{"formula": "CdSiN2", "sg": "I-42d", "xc": "PET-MAD-S 1.6 (machine-learned potential)", "lowest optical phonon frequency at Γ (imaginary shown as negative) [cm-1]": 125.9}
{"formula": "EuRhGa", "sg": "#129", "xc": "HSE06 hybrid DFT", "lowest optical phonon frequency at Γ (imaginary shown as negative) [cm-1]": 71.46}
{"formula": "VAg3", "sg": "Pm-3m", "case": "on the lattice of VPd3", "xc": "r2SCAN meta-GGA", "lowest optical phonon frequency at Γ (imaginary shown as negative) [cm-1]": 153.9}
{"formula": "Ga2Al3PAs4", "sg": "#160", "xc": "r2SCAN meta-GGA", "lowest optical phonon frequency at Γ (imaginary shown as negative) [cm-1]": 52.65}
{"formula": "orthorhombic NiGe", "sg": "#62", "case": "ε_biax = -0.8% in the (010) plane", "xc": "DFT (PBEsol)", "lowest optical phonon frequency at Γ (imaginary shown as negative) [cm-1]": 104.0}
{"formula": "Ta4W2Ru3", "sg": "P-3m1", "xc": "DFT (PBEsol)", "lowest optical phonon frequency at Γ (imaginary shown as negative) [cm-1]": 74.80, "ρph(300 K) in the ab plane [μΩ cm]": 71.44, "phonon resistivity ρph parallel to c at room temperature [μΩ cm]": 41.13, "electron-phonon coupling parameter": 0.948, "mean free path of electrons at room temperature [nm]": 2.060}
{"formula": "Hf2GaSb3", "sg": "#115", "case": "pressurized to 6 GPa", "xc": "HSE06 hybrid DFT", "lowest optical phonon frequency at Γ (imaginary shown as negative) [cm-1]": 85.95}
{"formula": "NiIn2", "sg": "Fm-3m", "xc": "DFT (PBEsol)", "lowest optical phonon frequency at Γ (imaginary shown as negative) [cm-1]": 141.1}
{"formula": "HfSeH2", "sg": "#160", "xc": "HISS", "lowest optical phonon frequency at Γ (imaginary shown as negative) [cm-1]": 180.7}
{"formula": "K2NiF4-type Ca2SiO4", "case": "ε_biax = +1% in the (100) plane", "xc": "HSE06 hybrid DFT", "lowest optical phonon frequency at Γ (imaginary shown as negative) [cm-1]": 192.2}
{"formula": "Mg2TaIn", "sg": "#123", "xc": "SOGGA11", "lowest optical phonon frequency at Γ (imaginary shown as negative) [cm-1]": 113.0}
{"formula": "CsKSbH", "sg": "#156", "xc": "B1WC", "lowest optical phonon frequency at Γ (imaginary shown as negative) [cm-1]": 32.88}
{"formula": "Zn2SnTe2Se2", "sg": "#3", "case": "pressurized to 6 GPa", "xc": "PET-MAD-S 1.6 (machine-learned potential)", "lowest optical phonon frequency at Γ (imaginary shown as negative) [cm-1]": 48.38}
{"formula": "Ta4GeSn3", "sg": "#8", "xc": "PET-OMat-S (machine-learned potential)", "lowest optical phonon frequency at Γ (imaginary shown as negative) [cm-1]": 59.49}
{"formula": "MgBeAsH", "sg": "#156", "xc": "MACE-MPA-0 (machine-learned potential)", "lowest optical phonon frequency at Γ (imaginary shown as negative) [cm-1]": 117.5}
{"formula": "Ba2RuAlO6", "sg": "#225", "case": "under +3% shear between [110] and [001]", "xc": "HSE12", "remark": "not the ground state", "lowest optical phonon frequency at Γ (imaginary shown as negative) [cm-1]": 138.2}